[DFT (r2SCAN)] NaYSiO4 (Pnma), (201) surface: surface energy = 1.11 J/m2
[r²SCAN+rVV10] CsTh3N4(0001) surface (R-3m): surface energy = 0.42 J/m2
[DFT (r2SCAN)] LuSnF7 (P21/c), (112) surface: surface energy = 0.82 J/m2
[r²SCAN+rVV10] BaYO2(01-12) surface (R-3m) (remark: perhaps lowered by a distortion): surface energy = 1.24 J/m2
[DFT (r2SCAN)] Ba24RhSb5I30(1 0 0) surface (C2/m): surface energy = 0.10 J/m2
[DFT (r2SCAN)] ZrIrSi(0 1 3) surface (Pnma): surface energy = 2.28 J/m2
[DFT (r2SCAN)] LiMgHf2HgB7(0001) surface (P-3m1): surface energy = 0.40 J/m2
[r²SCAN+rVV10] AgCuIn2Te4(1 0 2) surface (I-42m): surface energy = 0.43 J/m2
[DFT (r2SCAN)] AlRuO3(01-12) surface (R32): surface energy = 1.88 J/m2
[DFT (r2SCAN)] HfGaAl2(0 0 1) surface (I4/mmm): surface energy = 1.80 J/m2
[DFT (r2SCAN)] Nb10ZnAl4(2 0 1) surface (P2/m): surface energy = 2.34 J/m2
[r²SCAN+rVV10] AcSCl(0 1 1) surface (Pnma): surface energy = 0.68 J/m2
[DFT (r2SCAN)] Zr2Ni2Sn(2 1 1) surface (P4/mbm), nonmagnetic calculation: surface energy = 1.75 J/m2
[DFT (r2SCAN)] Co3AlSi5 (Imm2), (010) surface, no spin: surface energy = 1.91 J/m2
[r²SCAN+rVV10] KPtGa6(2 0 1) surface (P4/mmm): surface energy = 0.91 J/m2
[DFT (r2SCAN)] MnFeCo2(1 1 2) surface (P4/mmm): surface energy = 2.72 J/m2